First-principles data

* CsIBr (C2/m), C2/m order with 100% unlike pairs: HSE06 hybrid DFT calculated E_g 2.93 eV
* ordered SrIn₀.₅Ga₁.₅Ag₂ (P4̄m2): MS0 calculated E_g 0.00 eV